{"compound": "HfW3Mo4N8", "space_group": "Pm", "method": "PET-OMAD-S (machine-learned potential)", "formation energy [eV/atom]": -0.66}
{"compound": "K5PdO2I", "space_group": "#123", "method": "HSE", "calculated widest band gap in the vicinity of the Fermi level [eV]": 1.567, "calculated HOMO-LUMO energy gap ΔE_HL [eV]": 1.567}
{"compound": "In7GaTe2Se6", "space_group": "Pm", "system": "neutral In vacancy (site 2 of 7), 32-atom cell", "method": "HSE06+D3(BJ)", "calculated widest band gap in the vicinity of the Fermi level [eV]": 0.953, "calculated HOMO-LUMO energy gap ΔE_HL [eV]": 0.000}
{"compound": "chalcopyrite ZnSiP2", "space_group": "#122", "experiment": "band gap 2.07 eV (chalcopyrite)", "method": "HSE", "calculated widest band gap in the vicinity of the Fermi level [eV]": 2.028, "calculated HOMO-LUMO energy gap ΔE_HL [eV]": 2.028}
{"compound": "ThPo2Br2", "space_group": "#12", "method": "HSEsol", "electronic DOS in a window of about ±0.2 eV centered on the Fermi energy [states/eV per atom]": 0.168}
{"compound": "nickel vanadium oxide NiVO4", "space_group": "#12", "method": "r²SCAN", "mean atomic volume [Å³/atom]": 10.9}
{"compound": "calcium rhodium platinum silicide Ca2RhPt3Si4", "space_group": "#21", "method": "r²SCAN", "lattice parameter along the a axis [angstrom]": 5.799, "b [angstrom]": 5.803, "c [angstrom]": 10.13}
{"compound": "Sr2ZnSbP", "space_group": "Ima2", "method": "r²SCAN", "electron band mass [m_0]": 0.59}